Computed values

tetragonal Ga4Zn3PtCa2 (space group P-4m2, #115)
functional: r2SCAN
DOS near E_F (about ±0.4 eV): 0.413 states/eV per atom

monoclinic Sn4In6Pd5AgCu8 (space group Pm, #6)
functional: HSE06
remark: doubtful: it includes the strain energy of another functional's geometry
mixing energy relative to Cu4Ag3In3Sn2 and Cu4Pd3In3Sn2 in the R3m structure: -2.844 meV atom⁻¹

Pt5Ag4 (space group I4/mmm), (110) surface, 12.0 Å film
functional: HISS
work function: 4.86 eV

orthorhombic Cd2SSe (space group I212121, #24), Bi substituting for S (BiS) (site 1 of 2), 1 in 8
functional: PBEsol
calculated E_gap (HOMO-LUMO): 0.000 eV

cubic Al4ScY3 (space group Im-3m, #229)
functional: LDA
remark: doubtful: it includes the strain energy of another functional's geometry
heat of formation: -0.42 eV atom⁻¹

monoclinic Ga2AlLi3O6 (space group C2/m, #12)
functional: HSE12s
calculated largest E_g near the Fermi energy: 6.861 eV
calculated E_gap (HOMO-LUMO): 6.861 eV

tetragonal AlIr2Mo (space group P4/mmm, #123)
functional: rev-vdW-DF2
remark: doubtful: it includes the strain energy of another functional's geometry
heat of formation: -0.58 eV atom⁻¹

cubic Ru2TiSi (110) surface (space group Fm-3m, #225), 18.9 Å film
functional: optB88-vdW
DOS near E_F (about ±0.2 eV): 0.240 states/eV per atom

MnHfSb2 (space group P-3m1), (10-10) surface, 13.7 Å film
functional: PBEsol
work function: 4.69 eV

hexagonal Sn3IrLa3Ge2 (10-10) surface (space group P-62m, #189), 6.6 Å film
functional: PBEsol
DOS near E_F (about ±0.2 eV): 0.578 states/eV per atom

tetragonal Au4Pd2Ca (space group I4/mmm, #139)
functional: MACE-MPA-0 (machine-learned potential)
second-order elastic constant C44: 20.77 GPa
Poisson's ratio (Voigt–Reuss–Hill average): 0.372
speed of sound (longitudinal, polycrystalline): 3.301 km/s
v_t (polycrystal): 1.490 km/s
θ_D^el: 187.0 K

trigonal Cd2ZnBe3Se3Te3 (space group P31m, #157)
functional: PBEsol
ρ_calc: 5.398 g/cm3
average nearest-neighbour interatomic distance: 2.364 Å
a-axis length: 7.036 Å
unit-cell edge length c: 6.723 Å
mean bond length at the Cd site for 4-fold coordination: 2.652 Å
mean bond length at the Zn site for 4-fold coordination: 2.476 Å